formula & space group & system & functional & remark & result \\
\hline
Ge2 Pb1 Se1 Te2 & P3m1, no. 156 & - & DFT (r2SCAN) & - & volume 28.6 Å³/atom \\
Si4GeC3 & P-43m & - & DFT (PBE) & doubtful & density of states within about 0.2 eV of the Fermi level 0.116 states/eV per atom \\
Se4 Sn1 Zr1 & - & two-dimensional crystal, biaxial in-plane strain ε = +2.4% & PW91 & - & density of states within about 0.2 eV of the Fermi level 0.205 states/eV per atom \\
O2 V1 & I4/mmm, no. 139 & FM state & TPSS & - & magnetic moment 0.33 μB/atom \\
In2GeSiO7 & Cm & -0.75% uniaxial strain along [100] & DFT (PBEsol) & - & longest distance from O to its first shell of neighbours 1.763 Å; mean transverse strain 0.249 % \\
Ge1 Li8 O6 & R-3, no. 148 & - & DFT (PBE) & doubtful: it includes the strain energy of another functional's geometry & formation energy -1.83 eV/atom \\
Mg2PBr & P-6m2 & +4.5% shear strain between [1-100] and [11-20] & MACE-MPA-0+D3(BJ) (machine-learned potential) & - & energy relative to the unstrained cell -0.145 meV/atom; shear stress -0.065 GPa \\
Ge4 N8 Si1 Sn1 & C2/m, no. 12 & +2.4% equibiaxial strain in (010) & HSE06@PBE & - & computed smallest direct gap 1.745 eV \\
Cu4PAs & P4mm & - & MACE-MPA-0 (machine-learned potential) & - & shear modulus (Hill average) 25.56 GPa; Young's modulus (Hill average) 71.60 GPa; elastic constant C11 166.2 GPa; elastic constant C12 87.29 GPa; elastic constant C13 97.26 GPa; elastic constant C33 188.1 GPa \\
Pt1 S3 Se1 Sn1 & P3m1, no. 156 & - & PBE+D3(BJ) & without LO-TO splitting & highest zone-center phonon 329 cm-1 \\
In2 S4 Zn1 & - & two-dimensional crystal & DFT (PBE) & doubtful & work function 4.39 eV \\
Pt1 Si4 Ta2 W1 & Pm, no. 6 & +1.5% [010] uniaxial strain & LDA (VWN) & - & density of states within about 0.2 eV of the Fermi level 0.596 states/eV per atom \\